First-principles data

Formula	Space group	Theory	E_f [eV per atom]
MgZn3Te2SSe	Amm2, #38	SevenNet-l3i5 (machine-learned potential)	-0.7
Cu2InGaSe2Te2	C2	r²SCAN+rVV10	-0.4
HfSH2	R3m	HSE06	-1.0
MoAlSb	I4mm, #107	PET-OMAD-S (machine-learned potential)	-0.2